DFT results

At the r²SCAN-D4//ωB97X-D3(BJ) level, the loss of NCO from AlCl₂(NCO) to give AlCl₂ in the gas phase (remark: not checked against measurements) shows a bond dissociation energy at 0 K of 4.99 eV.

At the ωB97M-V//ωB97X-D3(BJ) level, the fragmentation of gaseous Ge(SiH₃) into Ge⁻ and SiH₃ upon electron attachment (remark: not checked against measurements) shows a thermochemical threshold energy at 0 K of 1.20 eV.

According to r²SCAN ΔSCF on HSE06 geometries, a Si atom (bonded to 4 O at 1.60 to 1.62 Å; 6.0 Å into the amorphous SiO2 from the interface) in a stack of SiO2 on Si(001) under 1.5% biaxial tension (remark: atoms' shifts narrowly missed their lab check; one small model of the interface; the frozen core made Si's shifts 12% too large in test molecules; includes this model's interface dipole) has a core-level Si 2p binding-energy shift (relative to the mean line inside the Si) of 4.18 eV.

At the RPBE//r²SCAN+rVV10 level, the reaction HCl(g) → HCl(surface, split or whole) on initially bare anatase TiO2(101), after adsorbing 5.2 HCl per nm² (1.16 nm² cell) (remark: not checked against measurements) shows a mean reaction energy (from zero up to this coverage) of -0.49 eV and a mean reaction energy (from 3.4 per nm² up to this coverage) of -0.54 eV.